DFT results

Within PBE0-D3(BJ)/SMD//B3LYP-D4, Si–N bond cleavage in SiF3-N(SiH3)2 (a silicon nitride cluster model) by HF2⁻ with NH4⁺ in aqueous solution (3 extra explicit H2O, [preassociated etchant] = 1 M, associative mechanism) (remark: this method missed its lab check) is found to have a relative Gibbs energy of the pre-reactive complex (25 °C, separated reactants as zero) of 34.2 kJ/mol, a Gibbs energy change from the separated reactants to the first intermediate (adduct) at 25 °C of -14.6 kJ/mol, a relative Gibbs energy of TS2 (Si-F formation and H transfer, 25 °C, separated reactants = 0) of 20.1 kJ/mol, a Gibbs free energy of the second intermediate (adduct) relative to the separated reactants at 25 °C of 7.8 kJ/mol, a G(TS3, 2 H transfers) − ΣG(isolated reactants) at 25 °C of 8.7 kJ/mol and a Gibbs energy ΔG at 25 °C of the third intermediate (an adduct) referenced to infinitely separated reactants of -45.7 kJ/mol.